{"formula": "reaction Co(Me-amd)2* → Co(Me-amd)* + Me-amd* on Al/Co-terminated CoAl(110)", "case": "Me-amd: N,N'-dimethylacetamidinate", "xc": "r2SCAN+rVV10//rev-vdW-DF2", "remark": "this method puts whole depositions too far uphill; the energy of spin polarization is rev-vdW-DF2's; may be bound too weakly, as this method favours another spin; the slab's lower magnetic state isn't used", "reaction energy (each species adsorbed separately) [eV]": 0.03}
{"formula": "native oxide of Co metal (wurtzite CoO(0001) model, 5.7 bridging OH groups per nm²)", "case": "reaction O-H* + HfCl4 → O-HfCl3* + HCl at a full inhibitor layer of acetylacetone (enol) (bound by Hacac + OH* → C5H7O2* + H2O; 2.8 per nm²), 1.40 nm² surface unit cell", "xc": "r2SCAN+rVV10", "remark": "not checked against measurements", "reaction energy (from the separated reactants to the separated products) [eV]": -1.04}
{"formula": "amorphous Si3N4 with surface densities of 4.3 NH2 and 4.3 NH per nm²", "case": "reaction Ru(tmm)(CO)3 → Ru(tmm)(CO)2* + CO (Ru(tmm)(CO)3 = tricarbonyl(trimethylenemethane)ruthenium) at a full inhibitor layer of hexafluoroacetylacetone (enol) (bound by Hhfac + NH2* → C5HO2F6* + NH3; 1.7 per nm²), less one molecule per cell,, 1.16 nm² surface unit cell", "xc": "r2SCAN+rVV10", "remark": "not checked against measurements; its edge-sharing tetrahedra may be unusually reactive; one patch of a glass that a learned potential made; the slab has a lower form", "reaction energy (from the separated reactants to the adsorbed products) [eV]": 0.48, "reaction energy (from the separated reactants to the separated products) [eV]": 0.73}
{"formula": "the reaction TiF2* + H* → TiF* + HF* on Si-terminated C54-TiSi2(111)", "xc": "RPBE//rev-vdW-DF2", "remark": "this method puts whole depositions too far uphill", "reaction energy (each species adsorbed separately) [eV]": 1.04}
{"formula": "the reaction Co(CO)(NO)* → Co(CO)* + NO* on Si-terminated CoSi2(111)", "xc": "r2SCAN+rVV10//rev-vdW-DF2", "remark": "this method puts whole depositions too far uphill", "reaction energy (each species adsorbed separately) [eV]": -0.10}
{"formula": "the reaction cyclo[CH(Si)CHCHCHCH]* → (Cp)* + Si* on Si-terminated hexagonal MoSi2(10-11)", "xc": "optB88-vdW//rev-vdW-DF2", "remark": "not checked against measurements", "reaction energy (each species adsorbed separately) [eV]": 0.61}
{"formula": "surface reaction Al(C2H5)2* + RuCl4* ⟶ Al(C2H5)2Cl* + RuCl3* on the Al-terminated RuAl(100) slab", "xc": "RPBE//rev-vdW-DF2", "remark": "this method puts whole depositions too far uphill; a bond is so stretched that an adsorbate may be little more than its pieces", "reaction energy (each species adsorbed separately) [eV]": -0.79}
{"formula": "clean Cu(111) surface", "case": "reaction Zr(NMe2)4 → Zr(NMe2)3* + NMe2* (Zr(NMe2)4 = tetrakis(dimethylamido)zirconium) at a full inhibitor layer of acetic acid (bound by AcOH → C2H3O2* + ½ H2; 6.7 per nm²), less one molecule per cell,, 1.48 nm² surface unit cell", "xc": "rev-vdW-DF2//r2SCAN+rVV10", "remark": "not checked against measurements; the inhibitors move aside, over an unknown barrier", "reaction energy (from the separated reactants to the adsorbed products) [eV]": -0.88}
{"formula": "bare Ru(0001)", "case": "reaction SiH2(NEt2)2 → SiH2(NEt2)2* (between the inhibitors; SiH2(NEt2)2 = bis(diethylamino)silane) at a full inhibitor layer of (dimethylamino)trimethylsilane (bound by SiMe3(NMe2) → SiC5H14N* + ½ H2; 1.9 per nm²), 1.57 nm² cell", "xc": "optB88-vdW//r2SCAN+rVV10", "remark": "not checked against measurements; other bonds change too; the inhibitors move aside, over an unknown barrier", "reaction energy (from the separated reactants to the adsorbed products) [eV]": -1.45}
{"formula": "reaction RuH(PF3)* → RuH* + PF3* on Ru/Si-terminated CsCl-type RuSi(110)", "xc": "rev-vdW-DF2", "remark": "this method puts whole depositions too far uphill", "reaction energy (each species adsorbed separately) [eV]": 0.36}
{"formula": "surface decomposition of CH3CH(CH3)NCHCH* to CH3C(CH3)NCHCH* + H* on the Si termination of NiSi2(111)", "xc": "RPBE//rev-vdW-DF2", "remark": "not checked against measurements", "reaction energy (each species adsorbed separately) [eV]": 1.24}
{"formula": "reaction Pt(CH3)3(Cp)* → Pt(CH3)2(Cp)* + CH3* on Si-terminated PtSi(011) (axes b < a < c)", "xc": "r2SCAN+rVV10//rev-vdW-DF2", "remark": "this method puts whole depositions too far uphill", "reaction energy (each species adsorbed separately) [eV]": -3.38}
{"formula": "amorphous WO3 with 4.1 × 10¹⁴ OH/cm² (model of W native oxide)", "case": "reaction O-H* + RuCpEt(CO)2 → O-Ru(C5H5)(CO)2* + C2H6 (RuCpEt(CO)2 = dicarbonyl(cyclopentadienyl)(ethyl)ruthenium), 1.46 nm² surface unit cell", "xc": "rev-vdW-DF2//r2SCAN+rVV10", "remark": "not checked against measurements; one patch of a glass that a learned potential made", "reaction energy (from the separated reactants to the adsorbed products) [eV]": -1.65, "reaction energy (from the separated reactants to the separated products) [eV]": -1.39, "desorption energy of the gaseous product [eV]": 0.26}
{"formula": "ligand-elimination step MoF* + H* → Mo* + HF* on Mo(110)", "xc": "optB88-vdW//rev-vdW-DF2", "remark": "this method puts whole depositions too far uphill", "reaction energy (each species adsorbed separately) [eV]": 1.87}
{"formula": "bare TiN(100)", "case": "reaction PhCOOH → C7H5O2* + H* (by O-H scission, with the H going to the surface's N; PhCOOH = benzoic acid), 1.16 nm² cell", "xc": "r2SCAN+rVV10", "remark": "not checked against measurements", "reaction energy (from the separated reactants to the adsorbed products) [eV]": -2.22}
{"formula": "hydroxylated wurtzite ZnO(0001), with 5.6 bridging OH per nm²", "case": "reaction OH* + CF3COOH → O2CCF3* + H2O (surface group's replacement), 1.08 nm² cell", "xc": "r2SCAN+rVV10", "remark": "not checked against measurements; the polar slab has an unscreened field", "reaction energy (from the separated reactants to the separated products, at the best site found) [eV]": -1.37}
{"formula": "surface reaction Ni(C2H5)Cl_ads → Ni(C2H4)Cl_ads + H_ads on NiAl(110), Al/Ni termination", "xc": "RPBE//rev-vdW-DF2", "remark": "this method puts whole depositions too far uphill", "reaction energy (each species adsorbed separately) [eV]": -0.13}
{"formula": "Al(CH3)3I* → Al(CH3)2I* + CH3* on Al-terminated Al3Ti(110)", "xc": "optB88-vdW//rev-vdW-DF2", "remark": "this method puts whole depositions too far uphill; an adsorbate has partly split", "reaction energy (each species adsorbed separately) [eV]": -0.28}
{"formula": "loss of H from cyclo[CH2CH2CHCHCH](a) to yield CpH(a) + H(a) on Al3Ta (Al-terminated (110) surface)", "xc": "optB88-vdW//rev-vdW-DF2", "remark": "not checked against measurements", "reaction energy (each species adsorbed separately) [eV]": 0.78}
{"formula": "methyl-terminated amorphous SiO2 with residual OH (2.8 Si-CH3 and 1.4 OH per nm²), a model of SiOCH", "case": "reaction O-H* + Si(nBu)(OH)3 → O-Si(nBu)(OH)2* + H2O (Si(nBu)(OH)3 = butyltrihydroxysilane), 1.45 nm² surface unit cell", "xc": "ωB97M-V//r2SCAN+rVV10", "remark": "not checked against measurements; one patch of a glass that a learned potential made; the slab may have a lower form", "reaction energy (from the separated reactants to the adsorbed products) [eV]": -0.80, "reaction energy (from the separated reactants to the separated products) [eV]": -0.54, "reaction energy (from the separated reactants to the separated products, with the surface annealed) [eV]": -0.68, "desorption energy of the gaseous product [eV]": 0.26}
{"formula": "clean W(110) surface", "case": "reaction Mo(CO)6 → Mo(CO)5* + CO* at a full inhibitor layer of acetylacetone (enol) (bound by Hacac → C5H7O2* + ½ H2; 2.7 per nm²), 1.48 nm² surface unit cell", "xc": "optB88-vdW//r2SCAN+rVV10", "remark": "not checked against measurements; other bonds change too; the inhibitors move aside, over an unknown barrier", "reaction energy (from the separated reactants to the adsorbed products) [eV]": 0.52}
{"formula": "reaction Ir(C2H4)2(acac)* → Ir(CH3C(O)CC(CH3)O)(C2H4)2* + H* on Ir(211)", "case": "acac: acetylacetonate", "xc": "r2SCAN+rVV10//rev-vdW-DF2", "remark": "this method puts whole depositions too far uphill", "reaction energy (each species adsorbed separately) [eV]": -1.76}
{"formula": "CH3C(O)CHC(CH2)O* dissociation to CH2C(O)CHC(CH2)O* + H* at the (211) surface of rhodium", "xc": "rev-vdW-DF2", "remark": "not checked against measurements", "reaction energy (each species adsorbed separately) [eV]": -0.23}
{"formula": "Pt(CH2)(a) → Pt(a) + CH2(a) on the (111) face of platinum", "xc": "RPBE//rev-vdW-DF2", "remark": "this method puts whole depositions too far uphill", "reaction energy (each species adsorbed separately) [eV]": 0.33}